Simulation summary

Calculations on [Mn(NH3)(OH)(H2O)4]2+ (solvent: water) (octahedrally coordinated, four unpaired electrons, S = 2) with ωB97M-V/SMD//B3LYP-D4 with no outer waters yield a Wiberg bond index between Mn and coordinated ammonia of 0.39, a Mn-OH bond order (Wiberg) of 0.76, a smallest Wiberg bond order among the Mn–OH2 bonds of 0.16 and a greatest Mn–Ow Wiberg index among the water ligands of 0.25.